DFT results

| Compound | Space group | Case | Theory | Remark | Result |
|---|---|---|---|---|---|
| c-BN | - | carbon incorporated on the nitrogen sublattice paired with magnesium incorporated on the boron sublattice, charge -1, spin 1/2, about C3v symmetry, nucleus: Mg with 3 N at 1.83 Å and 1 C at 1.88 Å, part of the defect, 1.88 Å from the atom with the most spin | HSE06 | - | ²⁵Mg quadrupolar coupling constant CQ 12.5 MHz; asymmetry of the EFG tensor 0.00; atomic spin population (Voronoi partitioning) 0.092 electrons; s-orbital spin population in the atom's PAW sphere 0.016 electrons; Np↑ − Np↓ in the atom's PAW sphere 0.038 electrons; d-orbital spin population in the atom's PAW sphere 0.015 electrons |
| MgO | Fm-3m, cubic | gallium incorporated on the magnesium sublattice paired with nitrogen incorporated on the oxygen sublattice, charge -1, spin 1/2, about C4v symmetry, nucleus: Mg with 1 N at 2.08 Å and 5 O at 2.12 to 2.13 Å, 3.98 Å from the atom with the most spin | DD-PBE0 on HSE06 geometries | this charge is never the stable one | ²⁵Mg quadrupolar coupling constant CQ -5.82 MHz; atomic spin population (Voronoi partitioning) 0.010 electrons |